Within r²SCAN with spin–orbit coupling, conduction electrons in Rb2S4Zn3 (space group Ibam, No. 72) is found to have a thermopower S with 1e+18 carriers/cm³ at 900 K of -473 μV/K, a thermopower S with 1e+19 carriers/cm³ at 900 K of -278 μV/K and a thermopower S with 1e+20 carriers/cm³ at 900 K of -114 μV/K.
Within r²SCAN+rVV10, AgCuIn2Te4 (space group I-42m, No. 121) is found to have an Ag c-axis RMS displacement at 298 K of 0.187 angstrom, an rms thermal displacement of Ag atoms normal to the c axis at 298 K of 0.160 angstrom, a Cu c-axis RMS displacement at 298 K of 0.147 angstrom, an rms thermal displacement of Cu atoms normal to the c axis at 298 K of 0.145 angstrom, an In c-axis RMS displacement at 298 K of 0.129 angstrom and an rms thermal displacement of In atoms normal to the c axis at 298 K of 0.125 angstrom.
CFK3O3 (space group R-3c, No. 167) was studied in r²SCAN (remark: without LO-TO splitting), where its highest-frequency Γ mode without LO–TO splitting equals 1412 cm⁻¹.
barium aluminum sulfide (BaAl2S4) (space group I422, No. 97) (at 300 K) was studied in r²SCAN+rVV10, where its median mean free path of heat-carrying phonons equals 16 nm, its median group speed of heat-conducting phonon modes equals 2.7 km s⁻¹ and its median phonon lifetime (heat-carrying modes) equals 6.3 ps.
Within r²SCAN+rVV10 and r²SCAN, ZnGa2Te3Se (space group P1) (remark: signs depend on the cell's orientation) is found to have a piezoelectric tensor component e31 of -0.01 C/m², a piezoelectric tensor component e32 of 0.03 C/m², a piezoelectric tensor component e33 of -0.03 C/m², a piezoelectric tensor component e34 of 0.02 C/m², a piezoelectric tensor component e35 of 0.01 C/m² and a piezoelectric tensor component e36 of -0.06 C/m².
PbBi4Te7 (space group P-3m1) was studied in r²SCAN+rVV10 and r²SCAN, where its phonon frequency ω of the mode with the highest Raman intensity equals 109 cm⁻¹, its Raman peak area percent (strongest line) equals 49, its differential Raman cross section per unit volume of the strongest line equals 460000 ×10⁻⁹ per cm per sr, its total Raman scattering efficiency equals 930000 ×10⁻⁹ per cm per sr and its isotropic average of the electronic dielectric tensor equals 24.23.
Within r²SCAN, CrOS6Y4 (space group Pmn21, No. 31) (remark: has imaginary modes) is found to have a minimum phonon frequency (negative if imaginary) of -79 cm⁻¹, a frequency of the highest phonon mode of 464 cm⁻¹ and a highest longitudinal-optic mode frequency at the Brillouin zone centre of 462 cm⁻¹.
AuTe2Y (space group Cm, No. 8) was studied in r²SCAN+rVV10 (remark: without LO-TO splitting), where its highest-frequency Γ mode without LO–TO splitting equals 187 cm⁻¹.
AlF6LiMg (space group P321, No. 150) was studied in r²SCAN, where its per-axis rms displacement of Li atoms from equilibrium at 298 K equals 0.114 angstrom, its per-axis rms displacement of Mg atoms from equilibrium at 298 K equals 0.078 angstrom, its per-axis rms displacement of Al atoms from equilibrium at 298 K equals 0.072 angstrom and its per-axis rms displacement of F atoms from equilibrium at 298 K equals 0.090 angstrom.
KSbZn (space group P63/mmc, No. 194) was studied in r²SCAN+rVV10 and r²SCAN, where its average LO phonon energy equals 20 meV.
B2Ca2GeO7 (space group P-421m, No. 113) was studied in r²SCAN (remark: signs depend on the cell's orientation), where its piezoelectric tensor component e14 equals -0.06 C/m² and its piezoelectric tensor component e36 equals -0.03 C/m².
MgNi2O4 (space group I41/a, No. 88) (at 600 K) was studied in r²SCAN+U, where its median mean free path of heat-carrying phonons equals 36 nm, its median group speed of heat-conducting phonon modes equals 4.1 km s⁻¹ and its median phonon lifetime (heat-carrying modes) equals 7.9 ps.
Within r²SCAN, La5B4N9 (space group Pbcm) (at 600 K) is found to have a cubic anharmonic force as a percentage of the harmonic force at classical thermal displacements of 19, a percentage contribution of four-phonon processes to the scattering of heat-carrying phonons of 20 and a wave-like tunneling share of κL in percent of 43.
Within r²SCAN, Ba3MgO9Sb2 (space group P-3m1, No. 164) (at 600 K) is found to have a phonon thermal conductivity (κph) of 2.9 W/(m K), a κL (isotopically pure) of 2.9 W/(m K), a lattice thermal conductivity κL for 100 nm grains of 2.3 W/(m K), a thermal diffusivity α (lattice only) of 1.0 mm²/s, a constant-volume heat capacity of 2.86 MJ/(m³ K) and a heat-capacity-weighted anharmonic phonon linewidth as a percentage of frequency of 4.6.
Within r²SCAN, RhO2 (space group P42/mnm) is found to have a Rh phonon band center of 270 cm⁻¹ and an O phonon band center of 515 cm⁻¹.
Within r²SCAN+rVV10, plumbous oxide (PbO) (space group Pnma, No. 62) is found to have a frequency of the highest phonon mode of 534 cm⁻¹, a highest longitudinal-optic mode frequency at the Brillouin zone centre of 534 cm⁻¹, an average phonon wavenumber of 206 cm⁻¹, an equivalent Debye temperature for the first phonon frequency moment of 394 K, a maximum phonon gap of 0 cm⁻¹ and a zero-point energy (ZPE) of 38.2 meV per atom.